Calculated properties

* ordered Sn0.5Ge0.5Te, free-standing 2D crystal: vdW-DF2 calculated lowest direct bandgap 1.180 eV